First-principles data

| Formula | Symmetry | System | Theory | Remark | Result |
|---|---|---|---|---|---|
| amorphous In-Ga-Zn oxide (In:Ga:Zn = 3:2:1) | - | In atom (bonded to 5 O; 3.79 Å from the defect) at interstitial H (charge -1; as H on metal; nearest metals In at 1.9 Å, In at 1.9 Å, Zn at 2.3 Å, In at 2.7 Å and Ga at 3.3 Å) | r2SCAN meta-GGA | not checked against measurements; a learned potential made the glass; usually not the lowest form at this charge; without the cell's charged background, about 0.2 eV higher per unit of positive charge; with the core hole its sign may differ | ΔEB(In 1s, initial state) with respect to the pristine-film In average 0.06 eV; initial-state In 1s core-level binding energy shift relative to the same atom in the defect-free structure -0.18 eV |
| reaction Ni(EtCp)2* → Ni(cyclo[C(CHCH3)CHCHCHCH])(EtCp)* + H* on Ni/Si-terminated NiSi(111) precovered with 2.6 Si per nm² | - | 1.54 nm² cell | RPBE//rev-vdW-DF2 | the clean surface was searched harder than the layer | ΔEa,app (covered − clean), with gas-phase reference states 0.32 eV |
| bare Co(0001) substrate | - | ordered monolayer of the phosphonic acid C10H6F17O3P (R-PO(OH)2 → RPO3H* + ½ H2, R = 1H,1H,2H,2H-perfluorodecyl), 2.72 molecules per nm², 1 per cell | r2SCAN+rVV10 on rev-vdW-DF2 geometries | this kind of calculation missed its lab check; such changes were mostly too negative | WF shift vs. uncoated substrate -0.92 eV |
| hydroxylated wurtzite ZnO(10-10) bearing terminal OH, bridging OH and H2O at 3.0, 3.0 and 3.0 per nm² respectively | - | Si atom (in Cl3Si; bonded to 3 Cl, and to O of the surface) of the adsorbed product of the step O-H* + SiCl4 → O-SiCl3* + HCl, coverage 0.75 per nm² | r2SCAN ΔSCF on r2SCAN+rVV10 geometries | not checked against measurements; the product may have lower forms | Si 2p3/2 CLS relative to Si coordinated to 4 Cl in an isolated SiCl4 molecule -2.35 eV; ΔBE_initial(Si 2p3/2) vs. Si bonded to 4 Cl in SiCl4(g) -1.45 eV; Si 2p3/2 final-state shift (screening part only) vs. Si bonded to 4 Cl in SiCl4(g) -0.90 eV |
| LaF3(0001) | - | reaction La(NH2)3* → La vacancy + La(NH2)3(g) at a top La atom (originally bonded to 9 F), 1.33 nm² cell | HSE06-D3(BJ)//r2SCAN+rVV10 | not checked against measurements; a state may be metastable | etch product desorption energy 5.72 eV |
| α-cristobalite SiO2(101) with 4.9 single silanols per nm² | - | O atom (in C10H24N3O3W; bonded to 2 O) of the adsorbed product of the step O-W(NtBu)2(NMe2)* + O3 → O-W(NtBu)2(NMeCH2-OOOH)* (earlier: W(NtBu)2(NMe2)2 binds at O-H and loses NMe2 as HNMe2), coverage 0.61 per nm² | r2SCAN+rVV10 | the product may have lower forms | length of the shortest oxygen–oxygen bond 1.43 Å; largest bond length d(O–O) 1.44 Å; vertical offset Δz from the highest non-H atom of the pre-adsorption surface 2.5 Å |
| gaseous CoCp(py)⁻ | - | doublet, anion of: (cyclopentadienyl)(pyridine)cobalt | ωB97M-V//ωB97X-D3(BJ) | spin-contaminated | quartet-state electronic energy with respect to the doublet state 0.18 eV |
| SiH(OH)2-SiH3 + HF2⁻ + NH4⁺ (aqueous Si–Si cleavage, Si cluster model) | - | 3 further explicit waters, etchant at 1 mol/L, its parts already together, associative path | DLPNO-CCSD(T)/CBS//B3LYP-D4 plus ωB97M-V/SMD solvation | this method missed its lab check | largest free energy barrier at 25 °C measured from the reactants or any preceding minimum 66.7 kJ/mol; per-bond log10 TST rate (rate in s⁻¹) for 1 M preassociated etchant at T = 25 °C 1.1 |
| amorphous In-Ga-Zn oxide (In:Ga:Zn = 5:1:6) | - | In atom (bonded to 4 O; 2.57 Å from the defect) at an O vacancy (charge +2; the missing O was bonded to 2 In and 2 Zn; nearest metals Zn at 2.2 Å, In at 2.2 Å, Zn at 2.6 Å, In at 2.6 Å and Ga at 3.3 Å) | r2SCAN meta-GGA | such values missed their lab check, which had only other elements; a learned potential made the glass; the sign means little, as η is near 1 | QCC C_Q for In-115 266 MHz; EFG asymmetry parameter η 0.93 |
| rutile TiO2 | P42/mnm | Au on Ti's site, net spin 1 μB at charge -2 and 0 μB at charge -3, in a metastable form at charge -2 | DD-r2SCAN | depends on the cell's size; a lower state was found | mass-weighted atomic displacement between the relaxed -2 and -3 charge states 1.92 amu^½ Å; largest atomic displacement between the -2 and -3 charge states 0.19 Å |
| GaAs | F-43m | interstitial O at the Ga core of the Lomer edge dislocation, Burgers vector 1/2⟨110⟩, line along ⟨110⟩, glide plane (001), core structure: 5/7 ring, one defect per 16.0 Å of line | r2SCAN meta-GGA | the crystal between the cell's cores is strongly sheared | nearest-neighbor distance of O at the dislocation core, charge state 0 1.80 Å; net atomic charge of O at the dislocation core from Löwdin population analysis, charge state 0 -0.74 e; core-centre distance of the minimum-energy site, charge 0 0.7 Å; excess Voronoi volume, in the undecorated dislocation core, of the lowest-energy site for defect charge 0 -0.5 % |
| WCl5 + CH3CH2OH → W(CH3CH2O)Cl4 + HCl (gas-phase protonolysis) | - | - | transition-state theory with Eckart tunneling on ωB97M-V//ωB97X-D3(BJ) | this method missed its lab check on rates; overstated, as the saddle lies below the reactants; strong spin-orbit coupling is left out | log10 k_HPL at 100 °C (k in cm³/molecule/s) -12.7; log10 k_HPL at 200 °C (k in cm³/molecule/s) -13.1; log10 k_HPL at 300 °C (k in cm³/molecule/s) -13.3; log10 k_HPL at 400 °C (k in cm³/molecule/s) -13.4 |